Calculations on B on the Al site adjacent to a N-site vacancy in 2H-AlN (spin-polarized, total moment 1 μB at charge state 0 and 0 μB at charge state -1) with r2SCAN (remark: this method missed its lab check) yield a (−/0) CTL above the VBM of 4.19 eV and a (−/0) CTL below the CBM of 0.72 eV.
Calculations on a single Ir impurity in carbon-doped silicon oxide (SiCOH) with 25% CH2 bridging (charge state q = +2, electron chemical potential at midgap, average over the cells' most stable sites) with DD-PBE0 on r2SCAN geometries (remark: not checked against measurements; the glass is a bond-switching model; an electronic state is unsure; this method may prefer other sites) yield a dissolution energy with respect to a free Ir atom of 0.98 eV.
Calculations on Sr on the In site in ZnInGaO4 in R3m, #160 (ordered structure, charge state -1, phonon-carrier scattering neglected, defect concentration 1×10²⁰ cm⁻³, directionally averaged) with r2SCAN + T-matrix and Boltzmann transport (remark: this method missed its lab check on dopants that give free carriers; the defect's scattering is probably a little low; the real, disordered material conducts heat much less well) yield a LTC at 300 K with the defect modelled solely by changes in interatomic force constants of 21.9 W/mK.
With ωB97X-D3(BJ), we obtain for the gas-phase conversion of WO2Cl2 to WO2(SiCl3)Cl via silylation by Si2Cl6 with release of SiCl4 a S(products) − S(reactants) at 298 K and 1 bar of 4.1 J/(mol K) and a ΔZPVE from reactants to products of -0.5 kJ/mol.
With LC-ωPBE-D3(BJ)/SMD//B3LYP-D4, we obtain for HF2⁻-mediated Hf–O bond scission in the HfO2 model cluster Hf(OH)3-OHf(OH)3 in water (no extra explicit H2O, [etchant] = 1 M, pathway where the new group coordinates to the metal first) (remark: this method missed its lab check; a lower path may exist; the metal has fewer neighbors than in many solids, so may react far more easily than its film; the metal may hold too few waters; with so few waters the barrier may be far off; ωB97M-V's barriers on metals are below measured ones; forms with a further bridge, which can be much lower, were left out) a per-bond log10 TST rate (rate in s⁻¹) for 1 M etchant at T = 25 °C of 2.3.
With PBE0-D3(BJ) on a saddle from the learned potential OrbMol-v2, we obtain for the reaction RuF5(g) + SiH3N(CH3)2(g) → Ru(N(CH3)2)F4(g) + SiH3F(g) (ligand exchange) (remark: not checked against measurements; DFT didn't confirm this saddle) a ΔEel(TS) vs. isolated reactants for the S = 1/2 path of -72.0 kJ/mol.
Calculations on the elementary step Mo(CO)5* + * → Mo(CO)4* + CO* on Si-terminated Mo5Si3(110) with harmonic transition-state theory on r2SCAN+rVV10//rev-vdW-DF2 (remark: the same calculation in rev-vdW-DF2 missed its lab check on barriers) yield a log10 of the reverse rate constant in s⁻¹ at 300 °C, per site at unit coverages of -1.1.
Calculations on the second TS of H3PO4-promoted hydrolytic Si–N bond scission in aqueous Si(NH2)3-NHSiH3 (a molecular model of silicon nitride) (3 further explicit waters, etchant at 1 mol/L, associative path; at this point: 2 H transfers) with B3LYP-D4/C-PCM yield a length of the Si–N bond to the leaving group of 1.719 Å and a modulus of the imaginary frequency ωi of 971 cm⁻¹.
With r2SCAN, we obtain for the 12 O atoms (those within 4 Å of the defect) at an O vacancy holding one H (charge +1; as H on metal; the missing O was bonded to 2 Ga and 2 Zn; nearest metals Ga at 1.8 Å, Ga at 2.1 Å, Zn at 2.4 Å, Zn at 2.4 Å and Zn at 3.5 Å) in non-crystalline Ga-Zn oxide of metal composition Ga:Zn = 1:1 (remark: not checked against measurements; a learned potential made the glass; without the cell's charged background, about 0.2 eV higher per unit of positive charge) an average initial-state O 1s core-level binding energy shift relative to the same atoms in the defect-free structure of 0.15 eV.
With G0W0@ωB97X-D3(BJ)//ωB97X-D3(BJ), we obtain for gaseous AlMe2(NH3) (name: amminedimethylaluminium) (remark: not checked against measurements) a binding energy of occupied level 7, counted from the highest, with levels of like energy grouped of 13.3 eV, a binding energy of occupied level 8, counted from the highest, with levels of like energy grouped of 14.8 eV, a binding energy of occupied level 9, counted from the highest, with levels of like energy grouped of 18.6 eV, a binding energy of occupied level 10, counted from the highest, with levels of like energy grouped of 21.2 eV and a binding energy of occupied level 11, counted from the highest, with levels of like energy grouped of 29.7 eV.
With HSE06 on r2SCAN geometries, we obtain for a Ga atom (bonded to 4 O; 3.88 Å from the defect) at an O vacancy with one H 3.7 Å away (charge -1; as H on metal; the missing O was bonded to 1 In and 2 Ga; the metals nearest to the vacant site are In at 1.5 Å, In at 2.0 Å, In at 2.4 Å, In at 3.3 Å and Ga at 3.3 Å) in non-crystalline In-Ga oxide of metal composition In:Ga = 1:1 (remark: such values missed their lab check; a learned potential made the glass; it may ionize in a larger cell; metals trap two of the electrons, and in HSE06 such forms are almost never as stable as charge +1) a nuclear quadrupole coupling constant C_Q of ⁷¹Ga of 26.6 MHz.
With r2SCAN+rVV10, we obtain for one triplet O2 molecule in non-crystalline GeO2 (at one cell's bottleneck, in a ring of 7 Ge and 7 O atoms, centred 2.33 Å from the nearest atom of the undisturbed glass, closest contact O to O 2.65 Å) (remark: a learned potential made the glass; the search can miss sites where the gas takes an electron or reacts) a length of the jump through the saddle point of 5.5 Å, a maximum net host-atom displacement Δr_max for the jump of 0.2 Å, a migration energy Em for that individual jump from its shallower side, computed with coarser settings of 0.42 eV and a single-jump Ea from the more stable side (coarser settings) of 0.48 eV.
Calculations on a Ga vacancy near the Si3N4/Al0.25Ga0.75N interface, polar faces (3.9 Å into Al0.25Ga0.75N from interface 2, N-polarity (000-1) face of Al0.25Ga0.75N touching Si3N4, 4 bonds to N) with HISS (remark: one site in one model; a metastable level in HSE06; the defect moves or rebonds away from this site; the same calculation in HSE06 missed its lab check) yield a +3/+2 trap level above the Al0.25Ga0.75N valence band edge of 1.54 eV and a +2/+1 trap level above the Al0.25Ga0.75N valence band edge of 0.70 eV.
Calculations on the gas-phase dissociative ionization e⁻ + GeCl3(NMe2) → GeCl2(NMe2) + Cl⁺ + 2 e⁻ with CCSD(T)//ωB97X-D3(BJ) (remark: not checked against measurements) yield a thermochemical reaction threshold ΔE(0 K) of 16.74 eV.
Calculations on a C atom (in C11H19O2; bonded to O and 2 C; one of 2 alike) of reacted 2,2,6,6-tetramethyl-3,5-heptanedione (enol) (split into C11H19O2 (on Hf) and H (on O)) on hydroxylated monoclinic HfO2 (-111) facet with 2.3 terminal OH and 2.3 μ-OH groups per nm² (coverage 0.57 × 10¹⁴ cm⁻²) with PBEsol ΔSCF on r2SCAN+rVV10 geometries (remark: its lab check passed, but had no case like this; other products may be lower) yield a C 1s BE (vs. E_vac of the adsorbate-free surface, one-point calibration to experiment) of 291.86 eV.
Calculations on initially bare α-MoO3(010), after replacing 1.5 O per nm² by 2 Cl each (1.29 nm² cell) with RPBE//r2SCAN+rVV10 (remark: a rebuilt layer, which a real surface needn't reach; the slab may be too thin) yield a ΔE_vac vs. the unmodified surface (referenced to the potential deep in the slab) of -0.40 eV.
Calculations on near-interface Ga dangling bond (N3 backbonds) + SH, SiO2 on polar GaN (0.6 Å deep in GaN, interface 1, Ga-face (0001) GaN/SiO2) with HISS (remark: one site in one model; the site was built around H, so may be tight; a lower structure may be missing; the passivant also bonds to other atoms; a nearby site is lower; a lower state of another sort isn't counted; its depth differs with its charge; not checked against measurements) yield an Eb (positive if bound) relative to an isolated SH radical at fixed charge +1 of 0.00 eV, an Eb (positive if bound) relative to an isolated SH radical at fixed charge 0 of 2.96 eV, an energy released on binding a free SH radical, Fermi level at the middle of the GaN band gap of 1.58 eV and a ΔEb (positive if bound) relative to a free SH radical for EF = E_CBM(GaN) of 2.96 eV.
With PBEsol, we obtain for adsorbed Sn cluster of size n = 5 on Ag(111) (lowest-energy structure found, unreacted with the surface) (remark: the same calculation in r2SCAN+rVV10 missed its lab check) an energy gain per atom on clustering of isolated adatoms (positive if clustering is favourable) of 0.61 eV, an E_(N−1) + E1 − EN (adsorbed clusters and isolated adatom) of 0.72 eV and a dissociation energy into adsorbed 3-atom and 2-atom clusters of 0.84 eV.
With RPBE, we obtain for diffusion of the pair of substitutional W and a vacancy on Si sites along the Σ5 (310)[001] symmetric tilt grain boundary in fluorite NiSi2 (remark: not checked against measurements; the defect's lowest form includes an antisite, and might come apart) an energy of the defect at the boundary minus that of the same defect in bulk NiSi2 of -0.48 eV.
Calculations on an H atom (of a hydroxyl; nearest O at 1.009 and 1.62 Å; its O has Zn at 2.00 Å (which has 4 O), In at 2.20 Å (5 O), In at 2.22 Å (5 O)) at an O vacancy holding two H (charge +2; as one H on metal and a hydroxyl; the missing O was bonded to 2 In and 2 Zn; nearest metals Zn at 1.9 Å, In at 2.1 Å, Zn at 2.6 Å, In at 3.0 Å and In at 3.6 Å) in amorphous In-Zn oxide (In:Zn = 1:1) with LAK on r2SCAN geometries (remark: such values missed their lab check, which had only other elements; a learned potential made the glass) yield a ²H QCC (C_Q) of 0.165 MHz and a quadrupolar asymmetry parameter ηQ of 0.02.
Calculations on a Cl atom (in Cl3Si; bonded to Si; one of 3 alike) of reacted SiCl4 (split into Cl3Si (on O) and Cl (on La)) on hydroxylated hexagonal La2O3(0001) surface at a coverage of 10.0 OH nm⁻² (coverage 0.83 × 10¹⁴ cm⁻²) with HSE06 ΔSCF on r2SCAN+rVV10 geometries (remark: not checked against measurements; one of several forms of this termination; the surface is metastable, as it has a lower form; other products may be lower; a little less sure, as it converged slowly) yield a Cl 2p3/2 XPS chemical shift referenced to the Cl atom bonded to Si in the free SiCl4 molecule of -2.93 eV.
With LAK on r2SCAN geometries, we obtain for an O atom (of a hydroxyl; neighbours Ga at 1.87 Å (which has 4 O), Zn at 2.06 Å (4 O), Ga at 2.32 Å (6 O); H at 0.979 Å; 0.98 Å from the defect) at an O vacancy holding two H (charge +2; as one H on metal and a hydroxyl; the missing O was bonded to 2 Ga and 1 Zn; nearest metals Ga at 1.7 Å, Zn at 2.0 Å, Ga at 2.5 Å, Zn at 2.9 Å and Ga at 3.1 Å) in non-crystalline Ga-Zn oxide of metal composition Ga:Zn = 2:1 (remark: such values missed their lab check; a learned potential made the glass; includes a lasting rearrangement of the glass) a NQCC C_Q for ¹⁷O of -5.91 MHz and a quadrupolar asymmetry parameter ηQ of 0.32.
Calculations on the S knock-on in WS2 (2H stacking, PKA with 3 bonded W, 150-atom cell, 0 K, lattice from r2SCAN+rVV10, launched along [-0.11 -0.89 1 -0.55] (104° from a bonded neighbour), path 1.1 Å from the S atom 4.7 Å in front, one trajectory with 15.7 eV recoil energy) with r2SCAN molecular dynamics yield a PKA displacement at t = 40.21 fs of 2.99 Å, a PKA displacement at t = 58.05 fs of 3.45 Å, a PKA displacement at t = 88.18 fs of 3.77 Å, a PKA displacement at t = 131.73 fs of 4.87 Å, a PKA displacement at t = 201.05 fs of 5.33 Å and a PKA displacement at t = 294.48 fs of 5.26 Å.
With PBEsol, we obtain for antipolar orthorhombic (Pbca) Hf0.5Zr0.5O2 with Y on 12.5% of the cation sites and Mo on 6.25% of the cation sites (stress-free, one quasi-random Hf13Zr13Y4Mo2O64 cell) (remark: not checked against measurements) an energy above the polar orthorhombic phase (Pca2_1) of -2.2 meV per formula unit.